Calculated properties

[ωB97X-D3(BJ)] oxidative addition of HCl to Ir(hfac)(CO)2 in the gas phase, giving IrH(hfac)Cl(CO)2, hfac: hexafluoroacetylacetonate: Cl-H distance (broken bond, in the product) = 2.78 Å, Cl-H Mayer bond order (broken bond, in the product) = 0.02, Ir-Cl distance (new bond in the product) = 2.32 Å, Ir-Cl Mayer bond order (new bond in the product) = 0.78, Ir-H distance (new bond in the product) = 1.56 Å, Ir-H Mayer bond order (new bond in the product) = 0.87
[ωB97X-D3(BJ)] reactant complex of the gas-phase oxidative addition Cu(hfac) + HCl → CuH(hfac)Cl, singlet; hfac: hexafluoroacetylacetonate: Cl-H distance (bond that the reaction breaks) = 1.29 Å, Cl-H Mayer bond order (bond that the reaction breaks) = 0.94, Cu-Cl distance (bond that the reaction forms) = 2.27 Å, Cu-Cl Mayer bond order (bond that the reaction forms) = 0.46, Cu-H distance (bond that the reaction forms) = 2.61 Å, Cu-H Mayer bond order (bond that the reaction forms) = 0.00